amorphous Ge0.26Se0.39S0.35 by r2SCAN+rVV10 (remark: a learned potential made the glass) → density 3.442 g/cm^3, E 14.1 GPa, average atomic coordination 2.52, bond length averaged over all bonds 2.297 angstrom, E_form -0.179 eV per atom
amorphous lanthanum silicon aluminum phosphorus oxide (Si/(La+Si+Al+P) = 0.34, Al/(La+Si+Al+P) = 0.16, P/(La+Si+Al+P) = 0.16) by r2SCAN+rVV10 (remark: a learned potential made the glass) → density 4.054 g/cm^3, E 72.9 GPa, average coordination number of the cations 5.17, bond length averaged over all bonds 2.065 angstrom, E_form -3.24 eV per atom
amorphous Si0.71La0.19Sr0.1O1.81 by r2SCAN+rVV10 (remark: a learned potential made the glass) → density 3.429 g/cm^3, E 69.4 GPa, average coordination number of the cations 4.79, bond length averaged over all bonds 1.988 angstrom, E_form -3.17 eV per atom
amorphous Al0.37La0.37Hf0.26O1.63 by r2SCAN+rVV10 (remark: a learned potential made the glass) → density 6.183 g/cm^3, E 109 GPa, average coordination number of the cations 5.80, bond length averaged over all bonds 2.192 angstrom, E_form -3.58 eV per atom